Simulation summary

We ran HSE on Mo3CrN4 (C2/m) and found that its magnetic moment is 0.00 Bohr magnetons per atom.
We ran DFT-LDA on HfNi2 (Fd-3m) (on the lattice of HfZn2) and found that its magnetic moment is 0.00 Bohr magnetons per atom.
When monoclinic V2WNbO8 (P2/m) (uniaxial [100] strain of +1%) is calculated with GGA-PBE, the magnetic moment is 0.34 Bohr magnetons per atom.
When monoclinic IrV2Sr3O9 (C2/c) is calculated with r²SCAN, the magnetic moment is 0.07 Bohr magnetons per atom.
When Ta3Co8Al (R3m) is calculated with GGA-PBE, the magnetic moment is 0.28 Bohr magnetons per atom.
We ran WC on orthorhombic Al4NiCo2Mn (Cmmm) (Cmmm atomic arrangement with 71% mixed pairs) and found that its magnetic moment is 0.12 Bohr magnetons per atom.
We ran LAK on hexagonal ReTiS2Se2 (P-6m2) (-0.75% isotropic strain within the (0001) plane) (remark: doubtful) and found that its magnetic moment is 0.17 Bohr magnetons per atom.
We ran rev-vdW-DF2 on trigonal VW3S5Se3 (P3m1) and found that its magnetic moment is 0.06 Bohr magnetons per atom.
We ran PBE+U on monoclinic Ta6FePb2O18 (Cm) and found that its magnetic moment is 0.15 Bohr magnetons per atom.
We ran GGA-PBEsol on hcp Ni (P63/mmc) and found that its magnetic moment is 0.64 Bohr magnetons per atom. Measurements on Ni (fcc, Fm-3m) find a saturation moment per atom of 0.6 μB.
When Na4MnFe3O8 (P2/m) is calculated with PBE+U, the magnetic moment is 0.06 Bohr magnetons per atom.
We ran GGA-PBE on tetragonal Ti2Na2Sb2O (I4/mmm) (+2.4% isotropic strain within the (001) plane) and found that its magnetic moment is 0.11 Bohr magnetons per atom.
When hexagonal Al5Co3Ru2 (P-6m2) is calculated with DFT-LDA, the magnetic moment is 0.14 Bohr magnetons per atom.
We ran GGA-PBE on CrN (I4/mmm) and found that its magnetic moment is 0.00 Bohr magnetons per atom.
When cubic SmO (F-43m) (at a pressure of 12 GPa) is calculated with GGA-PBE, the magnetic moment is 2.99 Bohr magnetons per atom.
We ran HSEsol on a sheet of NiO8I2 and found that its magnetic moment is 0.18 Bohr magnetons per atom.
When orthorhombic Ni3Co (Cmmm) (+1% isotropic strain within the (001) plane) is calculated with r²SCAN, the magnetic moment is 1.01 Bohr magnetons per atom. When unstrained Co0.25Ni0.75 (alloy, Fm-3m) is measured, the saturation moment per atom is 0.89 μB.
When FeCo4Ni (P3m1) (-0.5% biaxial strain in the (0001) plane) is calculated with r²SCAN, the magnetic moment is 1.70 Bohr magnetons per atom.
We ran PBEsol+U on monoclinic MnMgOS (Cm) (uniaxial [100] strain of +3.6%) and found that its magnetic moment is 0.00 Bohr magnetons per atom.
When rhombohedral Cr3InO6 (R3) is calculated with r²SCAN, the magnetic moment is 0.90 Bohr magnetons per atom.
When trigonal Mn2ScInO6 (P-3m1) (-3.6% isotropic strain within the (0001) plane) is calculated with DFT-LDA, the magnetic moment is 0.72 Bohr magnetons per atom.
When TiCo6Ge3Si3 (P3m1) (-2% biaxial strain in the (0001) plane) is calculated with GGA-PBEsol, the magnetic moment is 0.03 Bohr magnetons per atom.
We ran r²SCAN on monoclinic FeMnCd3O5 (Cm) and found that its magnetic moment is 0.00 Bohr magnetons per atom.
When orthorhombic CoPtFe2 (Pmmm) is calculated with GGA-PBE, the magnetic moment is 1.91 Bohr magnetons per atom.
We ran GGA-PBEsol on cubic AuMn (Pm-3m) (remark: not the ground state) and found that its magnetic moment is 2.02 Bohr magnetons per atom.
When hexagonal VMoS4 (P-6m2) (uniaxial ε_[1-100] = +2%, ε⊥ = 0) is calculated with PBE+D3(BJ), the magnetic moment is 0.13 Bohr magnetons per atom.
When rhombohedral AlCo (R-3m) (-2% isotropic strain within the (0001) plane) is calculated with LDA (VWN), the magnetic moment is 0.00 Bohr magnetons per atom.
When rhombohedral MnCd4Se5 (R3m) (at a pressure of 2 GPa) is calculated with r²SCAN, the magnetic moment is 0.50 Bohr magnetons per atom.
We ran GGA-PBE on PrHg2 (P6/mmm) (remark: not the ground state) and found that its magnetic moment is 0.87 Bohr magnetons per atom.
We ran GGA-PBE on trigonal NiBeO2 (P3m1) and found that its magnetic moment is 0.50 Bohr magnetons per atom.
When trigonal Cu2NiCo (P3m1) is calculated with rSCAN, the magnetic moment is 0.63 Bohr magnetons per atom.
When CeLaSb2Te2 (P4mm) is calculated with PBE+D3, the magnetic moment is 0.10 Bohr magnetons per atom.